Calculated properties

| Compound | Symmetry | Case | Functional | Remark | E_form [eV] |
|---|---|---|---|---|---|
| CaBi2O6 | P42/mnm | neutral H interstitial, 36-atom cell, from the pure elements | DFT (LDA) | doubtful: it includes the strain energy of another functional's geometry | -2.22 |
| MgHfAl2 | P4/mmm | neutral Mg vacancy, 32-atom cell, from the pure elements | r2SCAN+rVV10+SOC | doubtful | 1.32 |
| LaCu4Ga6 | P-6m2 | neutral Cu vacancy (V_Cu) (9-fold site), 33-site supercell, all Δμ = 0 relative to the elemental phases | hybrid DFT (HSE06) | doubtful: it includes the strain energy of another functional's geometry | 0.28 |
| Pb4S3Se | P2/m | neutral S vacancy (V_S) (site 1 of 3), 32-site supercell, all Δμ = 0 relative to the elemental phases | DFT (LDA) | doubtful: it includes the strain energy of another functional's geometry | 2.46 |